First-principles data

Within r²SCAN, CaPdGa<sub>3</sub> (I4mm) is found to have an interband ε<sub>2</sub> at 3 eV of 8.9 and an interband ε<sub>2</sub> at 5 eV of 5.4.
Within r²SCAN, Sr<sub>2</sub>AlSi (P2<sub>1</sub>/m) is found to have a V<sub>zz</sub>(Al) of -0.53 ×10²¹ V/m², an Al quadrupolar asymmetry parameter η<sub>Q</sub> of 0.70, a magnitude of e²qQ/h at the Al site of 1.88 MHz, a highest ν<sub>NQR</sub>(Al) of 0.522 MHz, a V<sub>zz</sub>(Si) of 0.40 ×10²¹ V/m² and a Si quadrupolar asymmetry parameter η<sub>Q</sub> of 0.38.
Y2Cu3 (Cmcm) was studied in r²SCAN, where its interband ε<sub>2</sub> at 0.5 eV equals 104, its interband ε<sub>2</sub> at 0.75 eV equals 70, its interband ε<sub>2</sub> at 1 eV equals 51, its interband ε<sub>2</sub> at 1.25 eV equals 32, its interband ε<sub>2</sub> at 1.5 eV equals 18 and its interband ε<sub>2</sub> at 2 eV equals 8.6.
Within r²SCAN, RhPt<sub>3</sub>Cu (P2<sub>1</sub>/m) is found to have a magnetic polarization J of 0.23 T and a spin polarisation P(E<sub>F</sub>) of 16 %.